First-principles data

amorphous InGaZnO4 (cooled at 3 K/ps), O atom (neighbours In at 2.16 Å (which has 6 O), In at 2.18 Å (6 O), In at 2.19 Å (6 O); 3.76 Å from the defect) at an O vacancy (charge 0; the missing O was bonded to 2 Ga and 1 Zn; nearest metals Zn at 1.4 Å, Ga at 1.6 Å, Ga at 2.6 Å, Ga at 3.2 Å and Zn at 3.5 Å) by LAK on r2SCAN geometries (remark: such values missed their lab check; a learned potential made the glass; the sign means little, as η is near 1) => C_Q(¹⁷O) 3.32 MHz, asymmetry parameter of the nuclear quadrupole interaction 0.94